Computed values

Calculations on Sn<sub>2</sub>GeTeSe<sub>3</sub> (P1) (ordered P1 structure with 42% unlike-atom pairs) with BEEF-vdW yield a density of states within about 0.4 eV of the Fermi level of 0.362 states/eV per atom.

Calculations on InCu2SnBi (C2/m) with DFT (PBEsol) yield a density of states within about 0.2 eV of the Fermi level of 0.360 states/eV per atom, a shear modulus (Hill average) of 20.14 GPa, a Young's modulus (Hill average) of 55.03 GPa, a Poisson's ratio (Hill average) of 0.366, a longitudinal speed of sound in a polycrystal of 3.278 km/s and a transverse speed of sound in a polycrystal of 1.506 km/s.

Calculations on LuAg<sub>2</sub> (P6/mmm) with DFT (r2SCAN) yield a computed band gap of 0.00 eV.

With rMS-RPBEl, we obtain for InFeGaF<sub>6</sub> (C2) a largest spin moment on one atom of 3.713 μB.

With DFT (r2SCAN), we obtain for Ba<sub>2</sub>Sr<sub>2</sub>SnS<sub>5</sub> (P1) (ordered P1 structure with 50% unlike-atom pairs) (remark: doubtful: it includes the strain energy of another functional's geometry) a formation energy of -2.02 eV/atom.

With DFT (PBEsol), we obtain for Mg<sub>2</sub>Cd<sub>3</sub>ZnO<sub>6</sub> (P2/m) a volume of 11.8 Å³/atom.

With hybrid DFT (HSE06), we obtain for AgSb<sub>2</sub>PSe<sub>2</sub> (I-4m2) (lattice fixed to that of AgIn<sub>2</sub>PSe<sub>2</sub>) a computed band gap of 0.00 eV.

Calculations on AuCuIn<sub>2</sub>Bi<sub>4</sub> (P3m1) with DFT (r2SCAN) yield a volume of 27.5 Å³/atom.

Calculations on Sr2ZrPt3Sb4 (P-4m2) (-2.4% biaxial strain in the (001) plane) with hybrid DFT (HSE06) yield a density of states within about 0.2 eV of the Fermi level of 0.390 states/eV per atom.

With SevenNet-l3i5 (machine-learned potential), we obtain for Pb<sub>3</sub>F<sub>4</sub>Br<sub>2</sub> (P-3m1) a bulk modulus of 10 GPa.

Calculations on CoNiPd<sub>2</sub> (P-6m2) with TM (remark: doubtful: it includes the strain energy of another functional's geometry) yield a formation energy of 0.11 eV/atom.

With mBEEF, we obtain for MoVSi (Pnma) a density of states within about 0.4 eV of the Fermi level of 0.635 states/eV per atom.

Calculations on carbon dioxide-III (Cmce) (at a pressure of 2 GPa) with DFT-LDA yield an electron effective mass of 1.44 m_e.

With PET-OMat-S (machine-learned potential), we obtain for CoNi<sub>5</sub>Cu<sub>4</sub> (P4/mmm) a bulk modulus of 179 GPa.

Calculations on In<sub>3</sub>Al<sub>2</sub>P<sub>3</sub>As<sub>2</sub> (R3m) (at a pressure of 2 GPa) with DFT (PBEsol) yield an electron effective mass of 0.08 m_e.

With DFT (r2SCAN), we obtain for Ta<sub>2</sub>W<sub>3</sub>N<sub>5</sub> (Amm2) (at a pressure of 10 GPa) a computed band gap of 0.00 eV.

With AK13, we obtain for C<sub>8</sub>H<sub>5</sub>NiS<sub>5</sub> (P2<sub>1</sub>) (at a pressure of 1.5 GPa) a magnetic moment of 0.05 μB/atom.

With PBEsol+DMFT, we obtain for MgTiCdGa (Pmmm) a largest lasting moment of a d shell in the paramagnet of 0.355 μB, a largest instantaneous moment of a d shell of 1.771 μB and a mass enhancement of the quasiparticles of 1.335.

With SevenNet-0 (machine-learned potential), we obtain for W<sub>4</sub>Mo<sub>3</sub> (R-3m) a volume of 16.1 Å³/atom.

With DFT (PBEsol), we obtain for ZrTiCu (Cmmm) a formation energy of -0.09 eV/atom.

With DD-PBE0, we obtain for C18H10F6 (P-1) (at 4 GPa) a computed smallest direct gap of 2.075 eV.

Calculations on BaIrSiO6 (P312) with DFT (r2SCAN) yield a volume of 13.9 Å³/atom.

Calculations on Ti<sub>2</sub>Ru<sub>7</sub> (Fmmm) (uniaxially strained by +1% along [001]) with DFT (PBEsol) yield a density of states within about 0.2 eV of the Fermi level of 1.261 states/eV per atom, an energy relative to the unstrained cell of 1.048 meV/atom and a uniaxial stress, positive in tension of 2.226 GPa.

Calculations on VHf<sub>2</sub>TaSi<sub>4</sub> (Pmmm) (at a pressure of 6 GPa) with revTPSS yield a density of states within about 0.2 eV of the Fermi level of 0.472 states/eV per atom.